Simulation summary

diamond cubic Si [Fd-3m], Ge on Si's site next to interstitial C, charge +1, spin 1/2, about Cs symmetry, nucleus: Si with 1 C at 1.85 Å and 3 Si at 2.34 to 2.45 Å, 1.85 Å from the atom with the most spin by DD-PBE0 on HSE06 geometries (remark: sensitive to the k-mesh) → N↑ − N↓ in the atom's Voronoi cell 0.019 electrons